Crystal & Space group & Case & Method & Remark & Result \\
\hline
cobalt disilicide & Fm$\bar{3}$m, #225 & C1 (fluorite) structure, hydrostatic pressure held at 4 GPa, pulled along [100] with the remaining stresses relaxed to that hydrostatic state, stress and strain zeroed after pressurization & DFT-r2SCAN & run without spin, though a magnetic state lies lower at the highest stress; past the first instability in r2SCAN & length of the most stretched Si–Si bond at 30% tensile strain 3.431 Å; length of the most stretched Si–Si bond at 32.5% tensile strain 3.497 Å; length of the most stretched Si–Si bond at 35% tensile strain 3.563 Å; length of the most stretched Si–Si bond at 37.5% tensile strain 3.629 Å; length of the most stretched Si–Si bond at 40% tensile strain 3.695 Å; length of the most stretched Si–Si bond at 42.5% tensile strain 3.761 Å \\
gas-phase dissociation SiCl(NH2)3⁻ (in loosely held pieces) → SiCl(NH2)2 + NH2⁻ & - & - & ωB97M-V//ωB97X-D3(BJ) & not checked against measurements; the ion is at best metastable & ΔE of dissociation at 0 K 3.23 eV \\
a-SiO$_{2}$ slab with 4.1 surface OH per nm² & - & reaction O-H* + HfI4 → O-HfI3* + HI at a full inhibitor layer of bis(dimethylamino)dimethylsilane (bound by SiMe2(NMe2)2 + H* → SiC4H12N* + C2H7N; 2.1 per nm²), at a gas pressure of 10 Pa, in a 1.45 nm² simulation cell & transition-state theory on r²SCAN+rVV10 & not checked against measurements; one patch of a glass that a learned potential made; the slab has a lower form; with estimated vibrations & Arrhenius activation energy of the reaction from the adsorbed state at 250 °C 0.59 eV; log10 of the attempt frequency for reaction from the adsorbed state in s⁻¹ at 250 °C 13.1; log10(k/s⁻¹) from the adsorbed state at 250 °C 7.4; lg(k$_{rev}$/s⁻¹), T = 250 °C 10.7; log10 of the probability of reaction per gas-surface collision at 250 °C -4.8 \\
silicon & Fd$\bar{3}$m, #227 & under uniaxial tension along [210], all other stress components relaxed & DFT-r2SCAN & - & deformation energy ΔE at 15% strain in tension 189.7 meV per atom; deformation energy ΔE at 17.5% strain in tension 247.7 meV per atom; deformation energy ΔE at 20% strain in tension 308.5 meV per atom; deformation energy ΔE at 22.5% strain in tension 369.6 meV per atom; deformation energy ΔE at 25% strain in tension 429.6 meV per atom \\